DFT results

With LAK, we obtain for Y2SiSe (I41/amd) (remark: doubtful: it includes the strain energy of another functional's geometry) a formation energy of -1.42 eV/atom. Calculations on KNaMg2P2 (P4mm) with BEEF-vdW yield a formation energy of -0.64 eV/atom. With r²SCAN-L, we obtain for PtNiSb₂ (P3̄m1) a formation energy of -0.32 eV/atom. With r²SCAN, we obtain for SnGe3 (Cmcm) a formation energy of 0.04 eV/atom. Calculations on Bi4Se4I3Br (Cm) with r²SCAN+D4 (remark: doubtful: it includes the strain energy of another functional's geometry) yield a formation energy of -0.64 eV/atom. Calculations on Zn₃MgSe₃Te (Cm) with HSE06 yield a formation energy of -0.91 eV/atom. With optB88-vdW, we obtain for CrNi5 (Cmmm) (remark: doubtful: it includes the strain energy of another functional's geometry) a formation energy of -0.02 eV/atom. Calculations on Zr3CoAu5Al3 (Imm2) with N12 yield a formation energy of -0.52 eV/atom. Calculations on InSc₂N₃ (C2/m) with PET-OMAD-S (machine-learned potential) yield a formation energy of -1.31 eV/atom. Calculations on HfSnPtSe5S (P1) with rVV10 yield a formation energy of -0.62 eV/atom. With LDA, we obtain for LaCu2BiO2S2 (P4mm) a formation energy of -1.60 eV/atom. With r²SCAN+SOC, we obtain for CdPt (P4/nmm) a formation energy of -0.14 eV/atom. Calculations on HfSi (Cmcm) with PET-OMAD-S (machine-learned potential) yield a formation energy of -0.89 eV/atom. Measurements on HfSi (Pnma) find a formation enthalpy of -34 kcal/mol, or -0.737 eV/atom (298 K, listed as formation energy). Calculations on Ca₂NaKBr₆ (R3) with LDA yield a formation energy of -2.25 eV/atom. With r²SCAN, we obtain for As2SSe2 (Immm) a formation energy of 0.01 eV/atom. Calculations on InPd₆Ta (P4/mmm) with LDA (remark: doubtful: it includes the strain energy of another functional's geometry) yield a formation energy of -0.54 eV/atom.